First-principles data

With DFT (r2SCAN), we obtain for wurtzite-type AlN with magnesium substituted on 16.7% and silicon on 16.7% of the cation sites ((0001) film at 0% biaxial strain, one quasi-random Al32Mg8Si8N48 cell, lowest unconstrained path found for polarization reversal in 48 formula units) (remark: not checked against measurements) a switching barrier of 84.2 meV per formula unit.